Simulation summary

formula, symmetry, case, method, result, experimental value
In₈Ga₁₆Al₆SnSiO₄₈, "C2, no. 5", ISPIN = 1, r²SCANh, density 5.80 g/cc, -
GeRu₃O₈, "Immm, no. 71", -, r2SCAN meta-GGA, density 6.76 g/cc; formation energy ΔE_cp relative to the most competing phases 28 meV per atom; cohesive energy (E_coh) 5.11 eV per atom; total density of states (TDOS) at E_F 0.12 per eV per atom, -
Ba4O3, R-3m, -, r²SCAN+rVV10, density 5.50 g/cc; formation energy ΔE_cp relative to the most competing phases 44 meV per atom; cohesive energy (E_coh) 4.88 eV per atom; total density of states (TDOS) at E_F 0.40 per eV per atom, -
V₅GaC₂, "P6₃/mmc, no. 194", -, r2SCAN meta-GGA, density 6.21 g/cc; formation energy ΔE_cp relative to the most competing phases 82 meV per atom; cohesive energy (E_coh) 5.62 eV per atom; total density of states (TDOS) at E_F 0.65 per eV per atom, -
WTe3O12, P-1, -, r²SCAN+rVV10, density 6.84 g/cc; formation energy ΔE_cp relative to the most competing phases 9 meV per atom; cohesive energy (E_coh) 4.45 eV per atom, -
BaGeO3, P63/mmc, -, r²SCAN+rVV10, density 6.16 g/cc; formation energy ΔE_cp relative to the most competing phases 65 meV per atom; cohesive energy (E_coh) 5.41 eV per atom, BaGeO3 (hexagonal): density = 4.73 g/cm³
Na₂BeSiO₄, "P2₁/c, no. 14", -, r2SCAN meta-GGA, density 2.85 g/cc; formation energy ΔE_cp relative to the most competing phases -19 meV per atom; cohesive energy (E_coh) 5.43 eV per atom, -
Au₅Ga₂, "Pnma, no. 62", -, r2SCAN meta-GGA, density 14.49 g/cc; formation energy ΔE_cp relative to the most competing phases 20 meV per atom; cohesive energy (E_coh) 3.34 eV per atom; total density of states (TDOS) at E_F 0.28 per eV per atom, -